Ba₂SrZn (P4/mmm, #123), neutral Zn interstitial, supercell size: 32 atoms; HSE06; density of states within about 0.4 eV of the Fermi level: 0.892 states/eV per atom